Calculated properties

[MS2] C3Ge3Si2 (space group Amm2, #38): D(E) averaged from about 0.2 eV below to about 0.2 eV above EF = 0.245 states/eV per atom
[DFT-PBE] antiperovskite Cr3GaN, -3.6% (001) biaxial strain, out-of-plane dimension fixed: D(E) averaged from about 0.2 eV below to about 0.2 eV above EF = 0.937 states/eV per atom, energy relative to the unstrained structure = 60.87 meV atom⁻¹, mean in-plane stress σ∥ (positive = tensile) = -26.50 GPa